Simulation summary

GePtSc (No. 62)
functional: r²SCAN
mean atomic volume: 17.4 Å3/atom

CuO₇P₂Zn (No. 5), point defect F_O (site 1 of 4), 1-in-28 replacement
functional: GGA-PBEsol
remark: doubtful: the cell's symmetry or starting geometry may have kept it from a lower structure
maximum site-projected spin moment: 0.544 μ_B

Mo₄Ti(0001) slab (No. 166), 13.6 Å thick
functional: r²SCAN
E_surf: 2.97 J/m2

O₄PtSn (No. 109)
functional: HSE
ΔH_f: -1.08 eV atom⁻¹